Computed values

Task: estimate the GGA-PBEsol result for GaGeSb (space group P-3m1, No. 164).
Answer: θ$_{D}$ from elastic constants 263.1 K

Q: What does GGA-PBEsol give for Al$_{2}$Cu$_{2}$SeTe$_{3}$ (space group C2, No. 5)?
A: The θ$_{D}$ from elastic constants is 254.1 K.

Task: estimate the SG4 result for NiRu2 (space group P-3m1).
Answer: θ$_{D}$ from elastic constants 508.1 K

Q: What does HSE give for CsNaSe (space group P-6m2)?
A: The θ$_{D}$ from elastic constants is 158.1 K.

Q: What does GGA-PBEsol give for B5N3As2 (space group Imm2)?
A: The θ$_{D}$ from elastic constants is 988.0 K.

Q: What does GGA-PBEsol give for Sr2CuAl (space group R3m)?
A: The θ$_{D}$ from elastic constants is 151.2 K.

Q: What does GGA-PBEsol give for AlGaSb$_{2}$ (space group P2$_{1}$/m, No. 11)?
A: The θ$_{D}$ from elastic constants is 250.9 K.

Task: estimate the GGA-PBEsol result for Zr$_{3}$HfCN$_{2}$ (space group Imm2, No. 44).
Answer: θ$_{D}$ from elastic constants 498.1 K

Task: estimate the GGA-PBEsol result for Zn$_{2}$AuTa (space group Fm-3m, No. 225).
Answer: θ$_{D}$ from elastic constants 202.5 K

Q: What does r²SCAN give for tin (Sn) (space group Cmcm, No. 63)?
A: The θ$_{D}$ from elastic constants is 194.9 K.
In the lab, Sn (I41/amd) shows a Debye temperature of 200 K (low-temperature value).

Q: What does GGA-PBEsol give for TaCaBa$_{2}$O$_{6}$ (space group C2/m, No. 12)?
A: The θ$_{D}$ from elastic constants is 338.2 K.

Task: estimate the GGA-PBEsol result for SnPb$_{4}$Te$_{5}$ (space group Immm, No. 71).
Answer: θ$_{D}$ from elastic constants 192.8 K

Q: What does HSE give for Rb2CdF2Cl2 (space group I4/mmm)?
A: The θ$_{D}$ from elastic constants is 205.6 K.

Q: What does GGA-PBEsol give for Cu$_{2}$PdLa (space group R3m, No. 160)?
A: The θ$_{D}$ from elastic constants is 237.0 K.

Task: estimate the GGA-PBEsol result for Pb$_{2}$Sn$_{2}$S$_{3}$Se (space group Pmmm, No. 47).
Answer: θ$_{D}$ from elastic constants 240.0 K

Task: estimate the r²SCAN result for HfGe$_{2}$TiO$_{8}$ (space group Cmm2, No. 35).
Answer: θ$_{D}$ from elastic constants 660.3 K